Simulation summary

## Mg2Pd5 [C2/c]
DFT-r2SCAN results
elastic constant (C11): 203 GPa
elastic constant (C12): 97.1 GPa
elastic constant (C13): 104 GPa
elastic constant (C22): 204 GPa
elastic constant (C23): 101 GPa
elastic constant (C33): 199 GPa